First-principles data

HSE predicts that Ba4TcO6 in R-3c has a theoretical VBM–CBM gap of 3.1 eV.